First-principles data

formula, symmetry, theory, result
SrCd2O3, "Immm, No. 71", r2SCAN, me* along a 0.21 mₑ; conduction-band effective mass along c 0.22 mₑ; electron effective mass along the b axis 0.27 mₑ
Rb3TaPo2S2, "Fmm2, No. 42", r²SCAN+rVV10, electron effective mass along the b axis 0.57 mₑ; me* along a 1.5 mₑ; conduction-band effective mass along c 2.5 mₑ
Ca4Ti3O10, "I4/mmm, No. 139", r2SCAN, electron effective mass in the ab plane 0.44 mₑ
PSe, "C2/m, No. 12", r²SCAN+rVV10, electron effective mass along the b axis 0.13 mₑ; electron effective mass in a direction tilted 13 degrees from the a axis 0.45 mₑ; effective mass of electrons at an angle of 13° to the normal of the ab plane 2.0 mₑ
Ag2MoI4O14, C2/c, r2SCAN, electron mass 4° off the c-axis 1.4 mₑ; electron effective mass along the b axis 8.2 mₑ; electron effective mass m* along a direction tilted 4° from the reciprocal axis a* 11 mₑ
C13H18N4S, "P-1, No. 2", r²SCAN+rVV10, electron effective mass along an axis tilted 23 degrees from [1−10] 9.1 mₑ
C17H20O2, "P-1, No. 2", r²SCAN+rVV10, electron effective mass along an axis tilted 7 degrees from [1−10] 13 mₑ; electron effective mass m* along a direction tilted 25° from the reciprocal axis a* 21 mₑ; electron mass 6° off the c-axis 42 mₑ
AcI2Br, Cmcm, r²SCAN+rVV10, me* along a 0.86 mₑ; electron effective mass along the b axis 0.87 mₑ; conduction-band effective mass along c 1.3 mₑ
CsGdHgS3, Cmcm, r²SCAN+rVV10, conduction-band effective mass along c 0.33 mₑ; me* along a 0.34 mₑ; electron effective mass along the b axis 0.62 mₑ
CsRb2AlF6, "R-3m, No. 166", r2SCAN, electron effective mass in the ab plane 0.60 mₑ; conduction-band effective mass along c 0.77 mₑ
Sc2SiO5, "I41/amd, No. 141", r2SCAN, electron effective mass in the ab plane 0.83 mₑ; conduction-band effective mass along c 0.81 mₑ
TlGaMo2O8, P-3m1, r2SCAN, electron effective mass in the ab plane 2.5 mₑ; conduction-band effective mass along c 7.8 mₑ